First-principles data

1. ZrO2:Nd (6.25 cat%) in the monoclinic P21/c phase with compensating V_O on 1.56% of sites, epitaxial constraint: polar phase (001), biaxial strain 0%, orientation of lowest energy for this phase, 1 SQS, Zr30Nd2O63: r2SCAN+rVV10 density ρ 5.937 g/cm^3, effective polar phonon wavenumber 338 cm⁻¹
2. aqueous cleavage of the Ge-O bond in Ge(GeH3)(OH)2-OGeH3 (cluster model of germanium's native oxide) by OH⁻, associative pathway, 3 additional explicit waters, etchant concentration 1 mol/L: LC-ωPBE-D3(BJ)/SMD//B3LYP-D4 (remark: this method missed its lab check) relative Gibbs energy of the pre-reactive complex (25 °C, separated reactants as zero) 17.6 kJ/mol, ΔG_TS1 relative to the sum of the isolated reactants (Ge–O bond making, T = 25 °C) 40.1 kJ/mol, ΔG(INT) vs. separated reactants (adduct, 25 °C) 19.1 kJ/mol, Gibbs free energy change ΔG on going from the separated reactants to the second TS (Ge–O scission) at 25 °C 37.5 kJ/mol, Gibbs free energy of the product complex relative to the separated reactants at 25 °C 7.7 kJ/mol
3. titanium silicide (Ti5Si3) (space group P63/mcm, No. 193), Hf(Si), chemical-potential range limited by precipitation of the pure elements or by vacancies forming spontaneously, without other compounds as competing phases: optB86b-vdW on r2SCAN geometries (remark: not checked against measurements) heat of solution of bulk hafnium at the Ti-rich limit 1.77 eV, heat of solution of bulk hafnium at the Si-rich limit 3.84 eV
4. SiC (space group P63mc, No. 186), S_C at a 90° C-core Shockley partial on the (0001) basal plane, 4H polytype, Burgers vector 1/3⟨1-100⟩, line along ⟨11-20⟩, glide plane (0001), core structure: glide set, with the single-period reconstruction, one defect per 12.3 Å of line: HSE06 on r2SCAN geometries (remark: the same calculation in r2SCAN missed its lab check in Si; the clean core has a lower form, which was corrected for) dislocation binding energy with the Fermi level at the middle of the band gap, positive if attractive, defect charge +2 in the bulk and +1 at the dislocation core 1.50 eV, binding energy to the dislocation in charge state +2 (positive = attractive) 0.87 eV, binding energy to the dislocation in charge state +1 (positive = attractive) 2.52 eV, binding energy to the dislocation in charge state 0 (positive = attractive) 3.46 eV
5. HfZrO4 (space group Pc), Mg on Hf's site next to interstitial H, net spin 1 μB at charge 0 and 0 μB at charge -1, in a metastable form at charge -1: DD-r2SCAN (remark: one charge is never the lowest (negative U); such barriers missed their lab check, and real ones can be far lower) Eb,n (classical, CC diagram, q = 0 before capture) 2.30 eV
6. the aqueous reaction HF + Si(OH)3(SiH2PH2) → SiF(OH)3 + SiH3(PH2), undissociated molecules at 1 mol/L in pure water, no explicit solvent: LC-ωPBE-D3(BJ)/SMD//B3LYP-D4 (remark: checked against only a few measurements; the continuum hydrates HF too weakly) G(products) − G(reactants) at 25 °C -146.0 kJ/mol
7. reaction Mo((CH3)3CN)2(N(CH3)2)2* → Mo((CH3)3CN)2(N(CH3)2)* + N(CH3)2* on Mo(321) precovered with 3.0 N(CH3)2 per nm², slab area 1.67 × 10⁻¹⁴ cm² per cell: harmonic transition-state theory on optB88-vdW//rev-vdW-DF2 (remark: the same calculation in rev-vdW-DF2 missed its lab check on clean surfaces' barriers; the program warned about an electronic state; an adsorbed state may be short-lived; may be too fast, as any rise to the separated fragments isn't counted) log10 kf(200 °C) in s⁻¹ -6.0, log10 kf(300 °C) in s⁻¹ -3.9, log10 kf(400 °C) in s⁻¹ -2.5
8. reaction Ni(CH2CHCH2)Cp(g) + 3/2 Si2H6(g) → NiSi2(s) + CpH(g) + SiH3CH2CHCH2(g) + 5/2 H2(g): RPBE//rev-vdW-DF2 (remark: this method missed its lab check, putting depositions too far uphill) ΔEel for the reaction -1.90 eV, reaction free energy ΔG(T = 200 °C, pi = 1 bar for each gas) -2.94 eV, reaction free energy ΔG(T = 300 °C, pi = 1 bar for each gas) -3.15 eV, reaction free energy ΔG(T = 400 °C, pi = 1 bar for each gas) -3.36 eV
9. hydroxylated α-Al2O3(0001), with 15.3 bridging OH per nm², reaction O-H* + TaF5 → O-TaF4* + HF (first ligand exchange), simulation box cross-sectional area: 1.37 nm2: rev-vdW-DF2//r2SCAN+rVV10 (remark: not checked against measurements; includes a rearrangement of the surface) E(pre-reaction complex) − E(surface) − E(gas-phase reactant) -1.76 eV
10. amorphous In-Ga-Zn-O (In:Ga:Zn = 1:4:1), H atom (neighbours Zn at 1.65 Å (which has 4 O), Zn at 1.69 Å (3 O); nearest O at 2.41 and 2.65 Å) at interstitial H (charge -1; as H on metal; nearest metals Zn at 1.7 Å, Zn at 1.7 Å, Ga at 2.6 Å, Ga at 3.1 Å and In at 3.3 Å): HSE06 on r2SCAN geometries (remark: such values missed their lab check, which had only other elements; a learned potential made the glass; usually not the lowest form at this charge; the sign means little, as η is near 1) NQCC C_Q for ²H -0.045 MHz, asymmetry ηQ of the quadrupole coupling tensor 0.94
11. zincblende CdTe, V(Te), charge-state-specific ground-state geometry: HSE06 (remark: not checked against measurements) change in defect formation energy at -1.5% volumetric strain under hydrostatic deformation, charge state 0 -90 meV, change in defect formation energy at +1.5% volumetric strain under hydrostatic deformation, charge state 0 65 meV, ΔEf at -2% biaxial strain in the (001) plane, lowest-energy defect orientation, q = 0 -158 meV, ΔEf at +2% biaxial strain in the (001) plane, lowest-energy defect orientation, q = 0 22 meV, strain-induced shift in formation energy for the lowest-energy defect orientation, uniaxial stress along [110], -1% strain, q = 0 -67 meV, strain-induced shift in formation energy for the lowest-energy defect orientation, uniaxial stress along [110], +1% strain, q = 0 -2 meV
12. bilayer of H-MoSeTe (Te-Mo-Se from the bottom) on H-MoSeTe (Se-Mo-Te from the bottom) midway between AbA BaB and AbA CbC stacking, stacking listed bottom to top, anions in uppercase: rev-vdW-DF2 (remark: not checked against measurements; sensitive to the choice of valence shells) stacking energy relative to AbA BaB 41.73 meV per unit cell, vertical distance between the nearest atomic planes of adjacent layers 3.702 Å
13. indium phosphide (InP) (space group F-43m, No. 216), Si_In at the In core of the Lomer edge dislocation, Burgers vector 1/2⟨110⟩, line along ⟨110⟩, glide plane (001), core structure: 5/7 ring, one defect per 16.7 Å of line: HSE06 on r2SCAN geometries (remark: not checked against measurements; the crystal between the cell's cores is strongly sheared) thermodynamically stable defect charge state at the core, midgap Fermi level 1 e, most stable charge state in the bulk with the Fermi level at mid-gap 1 e
14. OH⁻-mediated Ge–O bond cleavage in the GeF3-OSi(OH)3 cluster model of germanium silicate in aqueous solution, 3 additional explicit H₂O, etchant at 1 mol L⁻¹, alternative pathway (associative) rather than the lowest found: PBE0-D3(BJ)/SMD//B3LYP-D4 (remark: this method missed its lab check; rough, as a constrained structure stands in for a saddle) ΔG‡ at 25 °C (maximum rise in G from the reactants or any prior minimum) 40.6 kJ/mol
15. Si–N bond-breaking reaction of Si(NHSiH3)F2-NHSiH3 (a cluster representing silicon nitride) with F⁻ and NH4⁺ in water, 1 M pre-complexed etchant, +3 explicit H2O, associative route, alternative to the lowest route found: PBE0-D3(BJ)/SMD//B3LYP-D4 (remark: this method missed its lab check; ωB97M-V's Si-N barriers are far below those from measured etch rates) ΔG‡ at 25 °C (maximum rise in G from the reactants or any prior minimum) 53.9 kJ/mol
16. an adlayer of C2H5 on Al-terminated D023-ZrAl3(110), 1.47 nm² cell: rev-vdW-DF2 (remark: the surface itself rearranges; at best metastable in rev-vdW-DF2; may be far too high, as forms that rebuild the surface were set aside) work function of the adsorbate-covered surface at 8.8 per nm² 4.21 eV, mean atoms-in-molecules (Bader) net charge per adsorbate at 8.8 per square nanometre -0.74 e, work function of the adsorbate-covered surface at 10.2 per nm² 4.12 eV, mean atoms-in-molecules (Bader) net charge per adsorbate at 10.2 per square nanometre -0.73 e